Calculated properties

Crystal  Space group  Case  Method  Remark  Result
Al2ScY3N6  C2/m, #12  -  HSE06  -  theoretical band gap 1.68 eV
Pd2Ta  Immm, #71  lead-for-tantalum substitution, sublattice concentration 1/9  PBEsol  -  electronic density of states near the Fermi level (within about 0.4 eV) 0.603 states/eV per atom
NbS2  Cm  -  HSE06+D3(BJ)  -  electronic density of states near the Fermi level (within about 0.4 eV) 0.596 states/eV per atom
ordered Cu2ZnSn0.5Ge0.5Se0.5S1.5Te2  Cm, #8  -  LDA  doubtful: it includes the strain energy of another functional's geometry  mixing energy relative to Cu4Zn2Sn2SeS3Te4 and Cu4Zn2Ge2SeS3Te4 in the Cm structure 5.187 meV atom⁻¹